{"formula": "interstitial H in amorphous Ga-Zn oxide (Ga:Zn = 1:1)", "case": "mean over sites", "xc": "r2SCAN meta-GGA", "remark": "a learned potential made the glass; not checked against measurements; some of its traps are shallow in r2SCAN, and may ionise in a larger cell", "E(OH beside 2 trapped e⁻) − E(hydride) at charge -1 [eV]": -0.11}
{"formula": "hydrogen interstitial (H_i) in amorphous Ga-Zn oxide with Ga:Zn = 1:5", "case": "mean over sites", "xc": "r2SCAN meta-GGA", "remark": "a learned potential made the glass; not checked against measurements; some of its traps are shallow in r2SCAN, and may ionise in a larger cell", "E(OH beside 2 trapped e⁻) − E(hydride) at charge -1 [eV]": -0.05}
{"formula": "hydrogen interstitial (H_i) in a-InGaZnO₄ quenched at a rate of 3 K/ps", "case": "mean over sites", "xc": "HSE06 hybrid DFT", "remark": "a learned potential made the glass; not checked against measurements; some of its traps are shallow in r2SCAN, and may ionise in a larger cell", "E(OH beside 2 trapped e⁻) − E(hydride) at charge -1 [eV]": -0.29}